- hafnium monosilicide (HfSi) in F-43m: MACE-MPA-0 (machine-learned potential) formation energy per atom 0.50 eV atom⁻¹ [experiment: HfSi (Pnma): formation enthalpy = -34 kcal/mol (298 K, listed as formation energy)]